Computed values

r2SCAN+rVV10//rev-vdW-DF2 gives SiH3N(CH3)2 adsorbed on Co/Si-terminated CoSi(100) precovered with 1.9 (EtCp) per nm² (1.56 nm² cell) (remark: the same calculation in rev-vdW-DF2 missed its lab check on clean surfaces; an adsorbed state may be short-lived; it may split as it lands; the slab's lower magnetic state isn't used; the clean surface's cell may differ in width) a change in adsorption energy relative to the clean surface (positive = weaker binding) of 0.66 eV. DD-r2SCAN gives F on O's site next to Y on Hf's site in monoclinic HfO2 (P21/c) (in its lowest form at each charge) (remark: not checked against measurements) a lowest principal elastic dipole moment at charge 0 (positive sign: defect expands the lattice) of 5.6 eV, a median of the three elastic dipole tensor eigenvalues for the defect with charge 0 (positive when the crystal tends to expand) of 8.9 eV and a P1 in the 0 charge state (elastic dipole principal values ordered P1 ≥ P2 ≥ P3, positive for dilatation of the crystal) of 12.8 eV. rev-vdW-DF2 predicts that an interstitial hydrogen impurity just beneath the (111) face of molybdenum (the most weakly bound atom of an adsorbed layer of 9.7 H atoms/nm² (5 per cell), with the others left on the surface, most stable site 2.15 to 4.3 Å deep) has a H vibrational frequency (lowest of three modes, frozen lattice) of 1037 cm⁻¹, a median of the three hydrogen vibration frequencies in the rigid-lattice approximation of 1471 cm⁻¹ and a highest of the three H normal-mode frequencies in a rigid host of 1530 cm⁻¹. r2SCAN+rVV10 predicts that a gain peak (mostly the antisymmetric C-H stretch of CH3 bonded to C) in the infrared difference spectrum (after less before, reacting groups only, field normal to the surface, 20 cm-1 line width) of the step O-H* + SiMe3(NEt2) → O-SiMe2(NEt2)* + CH4 on alpha-cristobalite SiO2 (101) surface carrying 4.9 × 10¹⁴ single silanols/cm² (1.6 nm² cell) (remark: such values missed their lab check in r2SCAN+rVV10; the product may have lower forms) has a harmonic frequency of 3104 cm⁻¹. HSE06 ΔSCF on r2SCAN+rVV10 geometries gives an N atom (bonded to 2 H and N, and to Ge of the surface) of intact adsorbed N2H4 on bare Ge(100) p(2×2) surface with tilted dimers (coverage 0.78 per nm²) (remark: not checked against measurements) a N 1s CLS vs. the N site with 2 H and one N as bonded neighbors in gas-phase N2H4 of 0.48 eV. HSE06 on r2SCAN geometries gives a Ga atom (bonded to 4 O; 2.69 Å from the defect) at interstitial H (charge -1; as H on metal; nearest metals Zn at 1.7 Å, Ga at 1.8 Å, Ga at 2.7 Å, Zn at 2.8 Å and Zn at 3.0 Å) in gallium zinc oxide (amorphous, 1 Ga per 2 Zn) (remark: such values missed their lab check; a learned potential made the glass; usually not the lowest form at this charge; includes a lasting rearrangement of the glass) a ⁷¹Ga QCC (C_Q) of 17.6 MHz. rev-vdW-DF2 predicts that SiF3 adsorbed on Si-terminated PtSi(011) (axes b < a < c) precovered with 10.1 Si per nm² (1.58 nm² cell) has a shortest bond from adsorbate Si to surface Si of 2.33 Å and a fluorine–silicon bond length in the adsorbate of 1.60 Å. DD-RSH-CAM gives Ru replacing Al (Ru_Al) in gallium aluminum phosphide (Ga3AlP4) (P-43m, cubic) (an ordered alloy) a q_max (stable charge states) of 1 e and a lowest stable charge state of -2 e.